r²SCAN predicts that Cu2In3Ga (P-4m2, #115) has a density ρ of 7.63 g/cm3, an energy relative to competing phases of 28 meV per atom, an energy of cohesion of 3.02 eV per atom and a DOS at the Fermi level of 0.31 per eV per atom.
r²SCAN predicts that PdPt4S5 (P42/m, #84) has a density ρ of 9.29 g/cm3, an energy relative to competing phases of 0 meV per atom and an energy of cohesion of 4.69 eV per atom.
r²SCAN gives CaCu4P2 (R-3m, #166) a density ρ of 5.75 g/cm3, an energy relative to competing phases of 38 meV per atom, an energy of cohesion of 3.97 eV per atom and a DOS at the Fermi level of 0.19 per eV per atom.
r²SCAN predicts that HfP2O7 (P-1, #2) has a density ρ of 4.14 g/cm3, an energy relative to competing phases of 7 meV per atom and an energy of cohesion of 6.18 eV per atom. In experiments on HfP2O7 (Pa-3), the density is 4.278 g/cm³ (X-ray).
r²SCAN predicts that Rb2K4O (I4/mmm, #139) has a density ρ of 1.36 g/cm3, an energy relative to competing phases of 22 meV per atom, an energy of cohesion of 1.59 eV per atom and a DOS at the Fermi level of 0.47 per eV per atom.
r²SCAN predicts that Ti2VB4C (R-3m, #166) has a density ρ of 4.85 g/cm3, an energy of cohesion of 6.74 eV per atom and a DOS at the Fermi level of 0.291 per eV per atom.
r²SCAN predicts that CsTi4Ge2Si2Te4 (C222) has a density ρ of 5.22 g/cm3, an energy relative to competing phases of 32 meV per atom, an energy of cohesion of 4.26 eV per atom and a DOS at the Fermi level of 0.34 per eV per atom.
r²SCAN gives Os11IrSi12 (P4/mmm, #123) a density ρ of 14.29 g/cm3, an energy relative to competing phases of 56 meV per atom, an energy of cohesion of 6.70 eV per atom and a DOS at the Fermi level of 0.13 per eV per atom.
GGA-PBEsol predicts that Zr2B2N (R-3m, #166) has a density ρ of 6.71 g/cm3, an energy relative to competing phases of 51 meV per atom and a DOS at the Fermi level of 0.24 per eV per atom.
r2SCAN+rVV10 gives Cs3In5F12 (Im-3m, #229) a density ρ of 5.33 g/cm3, an energy relative to competing phases of 207 meV per atom, an energy of cohesion of 3.80 eV per atom and a DOS at the Fermi level of 0.19 per eV per atom.
r²SCAN gives In6Ga (Pbcm, #57) a density ρ of 6.97 g/cm3, an energy of cohesion of 2.42 eV per atom and a DOS at the Fermi level of 0.45 per eV per atom.
r²SCAN gives C14 TaMn2 a density ρ of 11.30 g/cm3, an energy relative to competing phases of -8 meV per atom, an energy of cohesion of 4.90 eV per atom and a DOS at the Fermi level of 0.78 per eV per atom.
GGA-PBEsol gives Nb4ZnGa9 (Cmmm, #65) a density ρ of 7.57 g/cm3, an energy relative to competing phases of 72 meV per atom and a DOS at the Fermi level of 0.42 per eV per atom.
r2SCAN+rVV10 gives GaWSe3 (P3, #143) a density ρ of 7.08 g/cm3, an energy relative to competing phases of 12 meV per atom and an energy of cohesion of 4.53 eV per atom.
r2SCAN+rVV10 gives SrPtH4 (Immm, #71) a density ρ of 6.58 g/cm3, an energy relative to competing phases of 12 meV per atom and an energy of cohesion of 3.51 eV per atom.
HSE gives Ba8SrO9 (I4/mmm, #139) a density ρ of 5.92 g/cm3 and an energy relative to competing phases of 9 meV per atom.
r2SCAN+rVV10 predicts that CdZn2BeTe4 (P-4m2) has a density ρ of 5.61 g/cm3, an energy relative to competing phases of 29 meV per atom and an energy of cohesion of 2.79 eV per atom.
r²SCAN predicts that Mg2AlNbO6 (R3, #146) has a density ρ of 4.37 g/cm3, an energy relative to competing phases of 52 meV per atom and an energy of cohesion of 6.09 eV per atom.
GGA-PBEsol predicts that Zr2TaNb6Pb (Pmma, #51) has a density ρ of 9.85 g/cm3 and a DOS at the Fermi level of 1.22 per eV per atom.
r2SCAN+rVV10 predicts that Ga3Mo4Se10S (P3, #143) has a density ρ of 5.87 g/cm3, an energy relative to competing phases of 8 meV per atom and an energy of cohesion of 4.25 eV per atom.
r²SCAN predicts that CdAlGe3Si3AsSe (R3m, #160) has a density ρ of 4.24 g/cm3, an energy of cohesion of 3.68 eV per atom and a DOS at the Fermi level of 0.155 per eV per atom.
r²SCAN predicts that LuS2 (C2/m, #12) has a density ρ of 5.62 g/cm3, an energy relative to competing phases of 78 meV per atom and an energy of cohesion of 5.27 eV per atom.
r²SCAN predicts that FeBe2Si (F-43m, #216) has a density ρ of 4.42 g/cm3, an energy relative to competing phases of 256 meV per atom, an energy of cohesion of 4.19 eV per atom and a DOS at the Fermi level of 0.52 per eV per atom.
r2SCAN+rVV10 gives RbCuSe4 (P212121, #19) a density ρ of 4.85 g/cm3, an energy relative to competing phases of -5 meV per atom and an energy of cohesion of 3.12 eV per atom.